Computed values

Within PBE, Ag10P2S8ICl3 (Cm) (remark: doubtful) is found to have a hole effective mass mh* harmonically averaged over directions of 2.169 m_e.
The (010) face of ordered WGe0.5Si1.5 (Cmmm) (4.0 Å film) was studied in PBEsol, where its surface energy γ equals 2.4 J/m².
ordered TaSi0.5Ge0.5 (Pmmm) was studied in PBE, where its cell volume per atom equals 16 A^3/atom.
Ga2InNAs2 (P3m1) was studied in PBE, where its calculated energy separation between the highest filled and lowest empty states equals 0.000 eV.
In the lab, Pd (Fm-3m) shows a work function of 5.12 eV (given as chemical potential of solid metal). The (0001) face of hcp palladium (P6_3/mmc) (4.6 Å film) was studied in PW91, where its electron work function equals 5.2 eV.
TiTaNb3Ru5 (Pm) was studied in PBE (remark: doubtful: the average over energy may be far from the value at the Fermi level itself, and can even change the other way), where its density of states N(E) averaged over approximately EF ± 0.4 eV equals 0.659 states/eV per atom.
Within PBE, the (11-20) face of scandium aluminate (ScAlO3) (R3c) (7.6 Å film) (remark: doubtful: it includes the strain energy of another functional's geometry) is found to have a surface energy γ of 1.5 J/m².
A neutral O interstitial in rock-salt TiN (Fm-3m) (32-atom cell, N-rich) was studied in PBE, where its formation enthalpy equals 2.4 eV.
Within PBEsol, NiCo2RuSi8 (Pmmm) is found to have a length of lattice vector a of 3.777 Å, a b lattice parameter of 5.539 Å, a c-axis lattice parameter of 7.543 Å, a density ρ of 5.286 g/cm3, a mean nearest-neighbour (NN) spacing of 2.314 Å and a mean interatomic distance between cobalt and its 8 nearest neighbouring atoms of 2.304 Å.
Within MS2, a (001) surface slab of lithium fluoride (LiF) (about 10 Å thick, with Ag for the outermost Li) is found to have a CBM depth below vacuum of 4.6 eV.
A 2D form of 2H-tin disulfide (P-3m1) (2 layers) was studied in r2SCAN+D3(BJ), where its cleaving energy equals 0.3 J/m².
TaNbN2 (C2) was studied in PBEsol (remark: doubtful), where its hole effective mass mh* harmonically averaged over directions equals 0.783 m_e.